monoclinic ordered Sr2Si0.5Ge0.5F8 (space group No. 12) | PBEsol+D3 | electron effective mass: 0.77 m_e
triclinic Sb6Se4S2Te3 (space group No. 2) | r2SCAN+D3(BJ) | electron effective mass: 0.13 m_e
tetragonal BaCa3Sb2O (space group No. 107) | GGA-PBEsol | electron effective mass: 0.16 m_e
trigonal MnPd2O6 (space group No. 162) | r2SCAN+rVV10 | electron effective mass: 0.71 m_e
orthorhombic Rb3TaS2Se2 (space group No. 42) | DFT-LDA | electron effective mass: 0.99 m_e
orthorhombic YNbN2O (space group No. 26) | WC (remark: doubtful) | electron effective mass: 1.08 m_e
K2SnSeTe (space group P21/m) | GGA-PBEsol | electron effective mass: 0.33 m_e
monoclinic Ge3S2I2 (space group No. 12) | r2SCAN+rVV10 | electron effective mass: 0.20 m_e
hexagonal SnSSe (space group No. 186), two-dimensional crystal, 2 monolayers | LAK | electron effective mass: 0.35 m_e
triclinic As4SO3 (space group No. 1) | rVV10 (remark: doubtful: the gap is so narrow that the bands may be inverted) | electron effective mass: 0.67 m_e
cubic Ag3InTiSe4 (space group No. 215) | DFT-LDA | electron effective mass: 0.89 m_e
monoclinic CdInGaSe2Te2 (space group No. 5) | HSE06 hybrid DFT | electron effective mass: 0.16 m_e
cubic BaIn2O4 (space group No. 227) | GGA-PBEsol | electron effective mass: 0.30 m_e
trigonal LaZrSbO6 (space group No. 149) | HSE06 hybrid DFT | electron effective mass: 0.55 m_e
tetragonal AuInTe2 (space group No. 121) | HSEsol | electron effective mass: 0.26 m_e
Ge3AsP2 (space group C2/m), sheet, 2 layers | rVV10 (remark: doubtful) | electron effective mass: 0.32 m_e
monoclinic ordered MoS1.5Te0.5 (space group No. 12) | r2SCAN+D3(BJ)-ATM (remark: doubtful) | electron effective mass: 0.66 m_e
rhombohedral ordered Cs0.25Rb0.75ScS2 (space group No. 160) | r2SCAN meta-GGA | electron effective mass: 0.78 m_e
monoclinic ordered MoSe1.5Te0.5 (space group No. 10) | EV93 | electron effective mass: 0.61 m_e
monoclinic ordered Ta0.25Nb0.75NO (space group No. 5) | OFR2 | electron effective mass: 0.38 m_e
monoclinic MgCu2SiSe3Te (space group No. 8) | optPBE-vdW | electron effective mass: 0.12 m_e
orthorhombic Al2GeO5 (space group No. 63) | GGA-PBEsol | electron effective mass: 0.43 m_e
rhombohedral ordered Cs0.5K0.5O4Br (space group No. 166) | GGA-PBEsol | electron effective mass: 0.82 m_e
trigonal Ti2SnO6 (space group No. 162) | WC | electron effective mass: 0.77 m_e
triclinic ordered Al1.75Ga0.25NP (space group No. 1) | LMBJ | electron effective mass: 0.46 m_e
tetragonal K3NaOBr2 (space group No. 107) | GGA-PBEsol | electron effective mass: 0.38 m_e
BeSeO (space group P213) | r2SCAN meta-GGA | electron effective mass: 0.69 m_e
Zn2Al3GaSe4S4 (space group P222) | GGA-PBEsol | electron effective mass: 0.24 m_e
orthorhombic Li3Ta2NbCo3Al3 (space group No. 44) | r2SCAN+rVV10 (remark: doubtful) | electron effective mass: 0.36 m_e
beta-tridymite SiO2 (space group No. 194) | MS2 | electron effective mass: 0.60 m_e [expt.: SiO2 (amorphous): electron mass = 0.5 m_e (film, tunnelling effective mass, thermally grown thin oxide, Fowler-Nordheim tunnelling)]
monoclinic ordered BaAs1.5P1.5 (space group No. 8) | r2SCAN meta-GGA | electron effective mass: 0.38 m_e
rhombohedral ordered AlP0.4As0.4Sb0.2 (space group No. 160) | r2SCAN meta-GGA | electron effective mass: 0.33 m_e